Computed values

Compound; Space group; Functional; Remark; ΔHf [eV atom⁻¹]
SiGe5N8; I-4, No. 82; MACE-MPA-0 (machine-learned potential); -; -0.19
TiPtSi; Pnma; r2SCAN+SOC; doubtful: it includes the strain energy of another functional's geometry; -1.06
PtPd3Si2Ge2; Cmc21, No. 36; DFT-PBE; doubtful: it includes the strain energy of another functional's geometry; -0.50
GeSiO4; C2, No. 5; RPBE+D3; -; -2.08
Ti2TaPd3Si3; Amm2; SevenNet-0 (machine-learned potential); -; -0.79
InAg3; I4/mmm, No. 139; DFT-PBE; -; -0.04
In5N2As3; R3m, No. 160; DFT-r2SCAN; doubtful: it includes the strain energy of another functional's geometry; -0.03
In3PAsSb; Cm; PET-OMat-S (machine-learned potential); -; -0.17